Calculated properties

compound	symmetry	theory	volume [Å³/atom]
C10 Ga3 Sn1 Ta14 Tl1	P3m1, #156	r²SCAN	13.6